{"compound": "Nb3V", "space_group": "Fm-3m", "system": "(110) surface", "method": "r2SCAN+rVV10", "surface energy [J/m2]": 2.51}
{"compound": "CaPoO3", "space_group": "Pnma", "system": "(010)-oriented surface", "method": "DFT (r2SCAN)", "surface energy [J/m2]": 0.75}
{"compound": "OsIrSiP7", "space_group": "Pc", "system": "(201) surface", "method": "DFT (r2SCAN)", "remark": "may be polar", "surface energy [J/m2]": 1.55}
{"compound": "TiV2C2", "space_group": "R-3m", "system": "(01-15)-oriented surface", "method": "DFT (LDA)", "surface energy [J/m2]": 2.57}
{"compound": "Ta3Co2Si", "space_group": "Fd-3m", "system": "(100)-oriented surface", "method": "DFT (r2SCAN)", "surface energy [J/m2]": 2.93}
{"compound": "LiYMgN2", "space_group": "P3m1", "system": "(01-12)-oriented surface", "method": "DFT (r2SCAN)", "surface energy [J/m2]": 1.33}
{"compound": "Tc3Co", "space_group": "P63/mmc", "system": "(30-31) surface, no spin", "method": "DFT (r2SCAN)", "surface energy [J/m2]": 3.12}
{"compound": "MoFeSi", "space_group": "F-43m", "system": "(331) surface, no spin", "method": "DFT (r2SCAN)", "surface energy [J/m2]": 3.00}
{"compound": "Ag3Ge2Si3P6", "space_group": "I-43m", "system": "(110)-oriented surface", "method": "DFT (r2SCAN)", "remark": "may be polar", "surface energy [J/m2]": 1.01}
{"compound": "Si2Te2SeS", "space_group": "C2", "system": "(11-1)-oriented surface", "method": "r2SCAN+rVV10", "surface energy [J/m2]": 0.52}
{"compound": "Ti16Ru15Ag", "space_group": "Fm-3m", "system": "(210)-oriented surface", "method": "DFT (r2SCAN)", "surface energy [J/m2]": 2.84}
{"compound": "SnO2 (tin dioxide)", "space_group": "Pbcn", "system": "(112)-oriented surface", "method": "DFT (r2SCAN)", "surface energy [J/m2]": 1.53}